Calculated properties

crystal & space group & system & method & surface energy [J/m²] \\
\hline
MgCdTe2 & I-42d & (102) surface, ending in MgCdTe2 over MgCdTe2 & r2SCAN+rVV10 & 0.42 \\